Computed values

TiN (Fm-3m), ordered alloy with Si on 1 of 8 Ti sites, neutral Ti7SiN8 cell of symmetry Fm-3m / GGA-PBEsol / mean a-axis lattice parameter in terms of the host cell: 4.178 Å
Ru (P63/mmc), ordered alloy with Ta substituting for 1 of 16 Ru atoms, charge-neutral Ru15Ta cell with P-6m2 symmetry / GGA-PBEsol / mean a-axis lattice parameter in terms of the host cell: 2.704 Å / mean cell parameter c, normalised to the host cell: 4.284 Å